Calculated properties

methylated amorphous SiO₂ with 2.8 Si-CH₃/nm² and 1.4 OH/nm² (model of SiOCH), MoO2Cl2 adsorbed on a full inhibitor layer of (dimethylamino)trimethylsilane (bound by SiMe3(NMe2) + H* → SiC3H9* + C2H7N; 0.7 per nm²), surface cell area 1.45 nm² / r2SCAN+rVV10 (remark: not checked against measurements; one patch of a glass that a learned potential made; the slab may have a lower form) / molecular adsorption energy (negative if bound): -0.47 eV
amorphous Si₃N₄, surface groups: 4.3 NH₂/nm² + 4.3 NH/nm², tetrakis(tert-butoxo)hafnium adsorbed on a full inhibitor layer of acetylacetone (enol) (bound by Hacac + NH2* → C5H7O2* + NH3; 3.4 per nm²), less one molecule per cell,, surface cell area 1.16 nm² / r2SCAN+rVV10 (remark: not checked against measurements; crowded by its periodic images; one patch of a glass that a learned potential made; the slab has a lower form) / molecular adsorption energy (negative if bound): -1.44 eV
a-Al₂O₃ (7.2 OH/nm²), (tert-butyl)phosphine adsorbed, surface cell area 1.11 nm² / HSE06-D3(BJ)//r2SCAN+rVV10 (remark: not checked against measurements; one patch of a glass that a learned potential made; the slab has a lower form) / molecular adsorption energy (negative if bound): -1.07 eV
bare W(110) surface, Mo(C6H6)2 adsorbed on a full inhibitor layer of butanethiol (bound by BuSH → C4H9* + S* + ½ H2; 2.7 per nm²), less one molecule per cell,, surface cell area 1.48 nm² / optB88-vdW//r2SCAN+rVV10 (remark: not checked against measurements; a structure isn't fully relaxed; the inhibitors move aside, over an unknown barrier) / molecular adsorption energy (negative if bound): -2.66 eV
bare Cu(100), H2 adsorbed, 1.01 nm² cell / r2SCAN+rVV10 / molecular adsorption energy (negative if bound): -0.08 eV
bare Ru(0001) surface, (cyclopentadienyl)trimethoxohafnium adsorbed on a full inhibitor layer of acetylacetone (enol) (bound by Hacac → C5H7O2* + ½ H2; 2.5 per nm²), less one molecule per cell,, surface cell area 1.57 nm² / r2SCAN+rVV10 (remark: not checked against measurements) / molecular adsorption energy (negative if bound): -1.21 eV
native oxide of tungsten, modeled as amorphous WO₃ with 4.1 OH per nm², acetylacetone (enol) adsorbed, surface cell area 1.46 nm² / rev-vdW-DF2//r2SCAN+rVV10 (remark: not checked against measurements; one patch of a glass that a learned potential made) / molecular adsorption energy (negative if bound): -0.92 eV
hydroxylated monoclinic ZrO2(-111), with 4.5 bridging OH per nm², tetrakis(dimethylamido)hafnium adsorbed on a full inhibitor layer of (dimethylamino)trimethylsilane (bound by SiMe3(NMe2) + H* → SiC3H9* + C2H7N; 3.0 per nm²), less one molecule per cell,, 1.33 nm² cell / r2SCAN+rVV10 (remark: not checked against measurements; includes a rearrangement of the surface) / molecular adsorption energy (negative if bound): -0.87 eV
bare TiN(100), WF6 adsorbed on a full inhibitor layer of bis(dimethylamino)dimethylsilane (bound by SiMe2(NMe2)2 → SiC4H12N* + C2H6N*; 1.1 per nm²), 1.78 nm² cell / r2SCAN+rVV10 (remark: not checked against measurements) / molecular adsorption energy (negative if bound): -3.47 eV
a-TiO₂ (4.1 OH/nm²), MoO2Cl2 adsorbed on a full inhibitor layer of aniline (bound by aniline + OH* → C6H6N* + H2O; 2.7 per nm²), less one molecule per cell,, surface cell area 1.46 nm² / rev-vdW-DF2//r2SCAN+rVV10 (remark: not checked against measurements; one patch of a glass that a learned potential made) / molecular adsorption energy (negative if bound): -1.20 eV
OH-terminated wz-CoO(0001), 5.7 bridge-bonded OH per nm², a model for cobalt's native oxide, MoO2Cl2 adsorbed on a full inhibitor layer of acetic acid (bound by AcOH + OH* → C2H3O2* + H2O; 5.7 per nm²), surface cell area 1.40 nm² / r2SCAN+rVV10 (remark: not checked against measurements; its electronic state is in doubt) / molecular adsorption energy (negative if bound): -0.35 eV
bare TiSi₂(001) in the C54 phase, tricarbonyl(trimethylenemethane)ruthenium adsorbed on a full inhibitor layer of bis(dimethylamino)dimethylsilane (bound by SiMe2(NMe2)2 → SiC4H12N* + C2H6N*; 1.3 per nm²), surface cell area 1.57 nm² / r2SCAN+rVV10 (remark: not checked against measurements; includes a rearrangement of the surface; the slab has a lower form) / molecular adsorption energy (negative if bound): -1.16 eV
clean germanium (100) surface with p(2×2) ordering of buckled dimers, PCl3 adsorbed, surface cell area 1.28 nm² / HSE06-D3(BJ)//r2SCAN+rVV10 (remark: not checked against measurements) / molecular adsorption energy (negative if bound): -1.09 eV
a-Ta₂O₅ (4.7 OH/nm²), dicarbonyl(cyclopentadienyl)(ethyl)ruthenium adsorbed, surface cell area 1.27 nm² / r2SCAN+rVV10 (remark: not checked against measurements; one patch of a glass that a learned potential made; the slab has a lower form) / molecular adsorption energy (negative if bound): -1.15 eV
amorphous Si₂N₂O surface terminated with 1.7 NH₂, 3.4 OH and 3.4 NH groups per nm², methylsilane adsorbed, surface cell area 1.18 nm² / optB88-vdW//r2SCAN+rVV10 (remark: not checked against measurements; one patch of a glass that a learned potential made; the slab has a lower form) / molecular adsorption energy (negative if bound): -0.48 eV
OH-covered Cu₂O(100) (5.6 bridging OH per nm²), a model for native Cu oxide, MoOF4 adsorbed, surface cell area 1.43 nm² / HSE06-D3(BJ)//r2SCAN+rVV10 (remark: not checked against measurements; an electron probably moves on adsorption) / molecular adsorption energy (negative if bound): -1.51 eV
amorphous HfO2 with 6.7 OH per nm², MoCl5 adsorbed on a full inhibitor layer of 3-hexyne (bound by hexyne + H* → C6H11*; 2.5 per nm²), 1.19 nm² cell / r2SCAN+rVV10 (remark: not checked against measurements; one patch of a glass that a learned potential made; the adsorbed precursor is ionized, so this holds only at about one per cell) / molecular adsorption energy (negative if bound): -1.17 eV
H–Si(110) (every top-layer Si singly H-terminated), MoO2Cl2 adsorbed, surface cell area 1.25 nm² / rev-vdW-DF2//r2SCAN+rVV10 (remark: not checked against measurements) / molecular adsorption energy (negative if bound): -0.32 eV